DFT results

formula  system  theory  remark  initial-state In 1s core-level shift (CLS) from the mean In binding energy in the defect-free film [eV]  initial-state ΔBE(In 1s) vs. the same atom without the defect [eV]
amorphous In-Ga-Zn oxide (In:Ga:Zn = 2:1:3)  In atom (bonded to 6 O; 3.59 Å from the defect) at interstitial H (charge -1; as a hydroxyl; nearest metals Zn at 2.3 Å, Zn at 2.4 Å, Ga at 2.7 Å, Zn at 2.9 Å and Ga at 3.0 Å)  r2SCAN meta-GGA  not checked against measurements; a learned potential made the glass; it may ionize in a larger cell; metals trap two of the electrons, and in HSE06 such forms are almost never as stable as charge +1; without the cell's charged background, about 0.2 eV higher per unit of positive charge; with the core hole its sign may differ  0.01  -0.07
amorphous In-Zn oxide (In:Zn = 1:2)  In atom (bonded to 4 O; to 5 O without the defect; 1.85 Å from the defect) at an O vacancy with one H 2.6 Å away (charge -1; as H on metal; the missing O was bonded to 2 In and 1 Zn; the metals nearest to the vacant site are Zn at 1.7 Å, In at 1.7 Å, In at 1.9 Å, In at 3.2 Å and Zn at 3.7 Å)  r2SCAN meta-GGA  not checked against measurements; a learned potential made the glass; metals trap two of the electrons, and in HSE06 such forms are almost never as stable as charge +1; without the cell's charged background, about 0.2 eV higher per unit of positive charge; with the core hole its sign may differ  0.71  0.68
amorphous In-Ga-Zn-O (In:Ga:Zn = 3:1:2)  In atom (bonded to 6 O; 3.69 Å from the defect) at interstitial H (charge -1; as H on metal; nearest metals In at 1.9 Å, In at 2.0 Å, Zn at 2.3 Å, Zn at 2.8 Å and In at 3.2 Å)  r2SCAN meta-GGA  not checked against measurements; a learned potential made the glass; usually not the lowest form at this charge; without the cell's charged background, about 0.2 eV higher per unit of positive charge; with the core hole its sign may differ  -0.20  -0.09
amorphous In-Ga oxide (In:Ga = 3:1)  In atom (bonded to 5 O; 3.21 Å from the defect) at interstitial H (charge -1; as H on metal; nearest metals In at 1.8 Å, In at 1.9 Å, In at 2.9 Å, In at 3.2 Å and In at 3.3 Å)  r2SCAN meta-GGA  not checked against measurements; a learned potential made the glass; usually not the lowest form at this charge; without the cell's charged background, about 0.2 eV higher per unit of positive charge; with the core hole its sign may differ  -0.33  -0.01
amorphous In-Ga-Zn-O (In:Ga:Zn = 1:2:1)  In atom (bonded to 6 O; 3.07 Å from the defect) at an O vacancy with one H 3.5 Å away (charge -1; as H on metal; the missing O was bonded to 1 In and 2 Ga; the metals nearest to the vacant site are In at 1.5 Å, Ga at 1.7 Å, In at 2.6 Å, Ga at 2.9 Å and Ga at 3.2 Å)  r2SCAN meta-GGA  not checked against measurements; a learned potential made the glass; metals trap two of the electrons, and in HSE06 such forms are almost never as stable as charge +1; without the cell's charged background, about 0.2 eV higher per unit of positive charge; with the core hole its sign may differ  -0.42  -0.11
a-In-Ga-O (cation ratio In:Ga = 1:1)  In atom (bonded to 6 O; 3.88 Å from the defect) at an O vacancy holding one H (charge +1; as H on metal; the missing O was bonded to 1 In and 2 Ga; nearest metals Ga at 1.9 Å, In at 2.2 Å, Ga at 2.4 Å, Ga at 2.9 Å and Ga at 3.5 Å)  r2SCAN meta-GGA  not checked against measurements; a learned potential made the glass; without the cell's charged background, about 0.2 eV higher per unit of positive charge; with the core hole its sign may differ  0.23  0.24
amorphous In2O3  In atom (bonded to 6 O; 3.92 Å from the defect) at interstitial H (charge -1; as a hydroxyl; nearest metals In at 2.6 Å, In at 2.7 Å, In at 2.7 Å, In at 2.7 Å and In at 2.9 Å)  r2SCAN meta-GGA  not checked against measurements; a learned potential made the glass; it may ionize in a larger cell; metals trap two of the electrons, and in HSE06 such forms are almost never as stable as charge +1; without the cell's charged background, about 0.2 eV higher per unit of positive charge; with the core hole its sign may differ  -0.33  -0.11
a-In-Zn-O (cation ratio In:Zn = 1:1)  In atom (bonded to 6 O; 3.86 Å from the defect) at an O vacancy (charge 0; the missing O was bonded to 3 In and 1 Zn; nearest metals Zn at 1.6 Å, In at 2.0 Å, In at 2.0 Å, In at 2.9 Å and In at 3.1 Å)  r2SCAN meta-GGA  not checked against measurements; a learned potential made the glass; with the core hole its sign may differ  0.10  -0.04
a-In-Ga-O (cation ratio In:Ga = 1:2)  In atom (bonded to 6 O; 3.35 Å from the defect) at an O vacancy (charge 0; the missing O was bonded to 1 In and 2 Ga; nearest metals Ga at 1.5 Å, In at 1.5 Å, Ga at 2.5 Å, Ga at 3.3 Å and In at 3.4 Å)  r2SCAN meta-GGA  not checked against measurements; a learned potential made the glass; with the core hole its sign may differ  -0.19  -0.15
a-In-Zn-O (cation ratio In:Zn = 1:5)  In atom (bonded to 5 O; 3.83 Å from the defect) at an O vacancy (charge +2; the missing O was bonded to 4 Zn; nearest metals Zn at 1.9 Å, Zn at 2.2 Å, Zn at 2.5 Å, Zn at 2.5 Å and Zn at 3.3 Å)  r2SCAN meta-GGA  not checked against measurements; a learned potential made the glass; without the cell's charged background, about 0.2 eV higher per unit of positive charge; with the core hole its sign may differ  0.19  0.27
a-InGaZnO4 (low density, 5.24 g/cc)  In atom (bonded to 5 O; 2.67 Å from the defect) at interstitial H (charge -1; as a hydroxyl; nearest metals Zn at 2.6 Å, In at 2.7 Å, Ga at 3.4 Å, Ga at 3.5 Å and Zn at 3.6 Å)  r2SCAN meta-GGA  not checked against measurements; a learned potential made the glass; metals trap two of the electrons, and in HSE06 such forms are almost never as stable as charge +1; includes a lasting rearrangement of the glass; without the cell's charged background, about 0.2 eV higher per unit of positive charge; with the core hole its sign may differ  0.26  0.13
amorphous In-Ga-Zn-O (In:Ga:Zn = 2:3:1)  In atom (bonded to 6 O; 2.51 Å from the defect) at an O vacancy (charge 0; the missing O was bonded to 3 In; nearest metals In at 1.8 Å, In at 2.0 Å, In at 2.5 Å, Zn at 3.4 Å and Ga at 3.5 Å)  r2SCAN meta-GGA  not checked against measurements; a learned potential made the glass; with the core hole its sign may differ  0.55  0.52
amorphous In-Ga oxide (In:Ga = 1:5)  In atom (bonded to 6 O; to 5 O without the defect; 2.78 Å from the defect) at interstitial H (charge +1; as a hydroxyl; nearest metals Ga at 2.5 Å, Ga at 2.6 Å, In at 2.8 Å, Ga at 2.8 Å and Ga at 2.8 Å)  r2SCAN meta-GGA  not checked against measurements; a learned potential made the glass; includes a lasting rearrangement of the glass; without the cell's charged background, about 0.2 eV higher per unit of positive charge; with the core hole its sign may differ  0.03  -0.16
amorphous In-Ga-Zn oxide (In:Ga:Zn = 5:1:6)  In atom (bonded to 5 O; 3.42 Å from the defect) at interstitial H (charge +1; as a hydroxyl; nearest metals In at 2.5 Å, In at 2.6 Å, In at 2.7 Å, Ga at 2.7 Å and Zn at 3.0 Å)  r2SCAN meta-GGA  not checked against measurements; a learned potential made the glass; without the cell's charged background, about 0.2 eV higher per unit of positive charge; with the core hole its sign may differ  0.25  0.03
a-In-Zn-O (cation ratio In:Zn = 5:1)  In atom (bonded to 5 O; 3.42 Å from the defect) at an O vacancy (charge +2; the missing O was bonded to 3 In and 1 Zn; nearest metals Zn at 2.1 Å, In at 2.4 Å, In at 2.5 Å, In at 2.6 Å and In at 3.1 Å)  r2SCAN meta-GGA  not checked against measurements; a learned potential made the glass; without the cell's charged background, about 0.2 eV higher per unit of positive charge; with the core hole its sign may differ  -0.10  0.09
amorphous In-Ga-Zn-O (In:Ga:Zn = 10:1:1)  In atom (bonded to 5 O; 2.22 Å from the defect) at an O vacancy (charge +2; the missing O was bonded to 2 In and 1 Zn; nearest metals Zn at 1.9 Å, In at 2.2 Å, In at 2.3 Å, In at 3.2 Å and In at 3.5 Å)  r2SCAN meta-GGA  not checked against measurements; a learned potential made the glass; without the cell's charged background, about 0.2 eV higher per unit of positive charge; with the core hole its sign may differ  0.64  0.47